Within PET-MAD-S 1.6 (machine-learned potential), Mg2AgF5 [Cmcm] is found to have an E_form of -3.15 eV/atom.

Within LDA, HfAgCuIn [F-43m, no. 216] (remark: doubtful: it includes the strain energy of another functional's geometry) is found to have an E_form of -0.12 eV/atom.

Within MACE-MPA-0 (machine-learned potential), Sc2Co3Cu2Au2 [Fmm2, no. 42] is found to have an E_form of -0.34 eV/atom.

Cr2Pd4AgAu [I4/mmm, no. 139] was studied in HSE06, where its E_form equals -0.24 eV/atom.

RhAuCuZn [F-43m, no. 216] was studied in PBEsol, where its E_form equals -0.18 eV/atom.

Ti3Fe2Ga [P4/mmm] was studied in r2SCAN+rVV10 (remark: doubtful: it includes the strain energy of another functional's geometry), where its E_form equals -0.29 eV/atom.

TiW4 [I4/m, no. 87] was studied in r2SCAN+SOC, where its E_form equals -0.05 eV/atom.

Within HSE06, MgNiSn2 [Cmmm, no. 65] (remark: doubtful: it includes the strain energy of another functional's geometry) is found to have an E_form of -0.17 eV/atom.

NaLi3Ca4Tl4Sn4 [P-43m, no. 215] was studied in optB88-vdW (remark: doubtful: it includes the strain energy of another functional's geometry), where its E_form equals -0.46 eV/atom.

MnP-type PdGe [Pnma, no. 62] was studied in HSE06 (remark: doubtful: it includes the strain energy of another functional's geometry), where its E_form equals -0.57 eV/atom.

Within PET-MAD-S 1.6 (machine-learned potential), RuPd3SiGe3 [Pm] is found to have an E_form of -0.41 eV/atom.

Within optPBE-vdW, ZrMo3Hf2Ta2C4N4 [C2/m, no. 12] (remark: doubtful: it includes the strain energy of another functional's geometry) is found to have an E_form of -0.83 eV/atom.

MoSi2-type OsAl2 was studied in LDA, where its E_form equals -0.53 eV/atom.

LaBi3In4O12 [Pm, no. 6] was studied in revTPSS (remark: doubtful: it includes the strain energy of another functional's geometry), where its E_form equals -1.68 eV/atom.

Fe2RhAu5Al4 [I4/mmm, no. 139] was studied in PBEsol, where its E_form equals -0.29 eV/atom.

TaPt2 [I4/mmm] was studied in rev-vdW-DF2 (remark: doubtful: it includes the strain energy of another functional's geometry), where its E_form equals -0.75 eV/atom.

Within PET-OMat-S (machine-learned potential), HfZr2STe5 [Cm, no. 8] (remark: doubtful: it includes the strain energy of another functional's geometry) is found to have an E_form of -0.99 eV/atom.

Within WC, NbMoN [P3m1, no. 156] (remark: doubtful: it includes the strain energy of another functional's geometry) is found to have an E_form of -0.71 eV/atom.

Ca6Cu2PdAu3 [Cmmm, no. 65] was studied in SevenNet-0 (machine-learned potential), where its E_form equals -0.57 eV/atom.

A sheet of In4Se3S [Pm, no. 6] (1 layer) was studied in LDA (remark: doubtful: it includes the strain energy of another functional's geometry), where its E_form equals -0.49 eV/atom.

Within HSE06+D3(BJ), IrNi3Se8 [P-3m1] (remark: doubtful: it includes the strain energy of another functional's geometry) is found to have an E_form of -0.37 eV/atom.

Within PET-OMat-S (machine-learned potential), KAgHfS3 [Cmcm, no. 63] is found to have an E_form of -1.15 eV/atom.

Within OFR2, Zr3Al2O [P4132] (remark: doubtful: it includes the strain energy of another functional's geometry) is found to have an E_form of -1.29 eV/atom.

Ag3Br3Cl2 [Cm, no. 8] was studied in PBEsol, where its E_form equals -0.41 eV/atom.

Within r2SCAN, FeCoPt [I4mm] (remark: doubtful: it includes the strain energy of another functional's geometry) is found to have an E_form of -0.15 eV/atom.

Within PBEsol, Cd8TeSe4S3 [P3m1, no. 156] is found to have an E_form of -0.55 eV/atom.

CaTiSb2 [R3m, no. 160] was studied in r2SCAN, where its E_form equals -0.76 eV/atom.

Within PBEsol, TiCo2Ga3 [Cmcm, no. 63] is found to have an E_form of -0.35 eV/atom.

Within HSE06, Rb2LiAlH6 [Fm-3m, no. 225] is found to have an E_form of -0.27 eV/atom.

Ba2RuO2Se2 [C2/m, no. 12] was studied in SevenNet-0 (machine-learned potential), where its E_form equals -1.58 eV/atom.

TiNb [P4/nmm, no. 129] was studied in PET-OMat-S (machine-learned potential), where its E_form equals 0.05 eV/atom.

MnPt4CoNi3 [Imm2, no. 44] was studied in SevenNet-0 (machine-learned potential), where its E_form equals -0.10 eV/atom.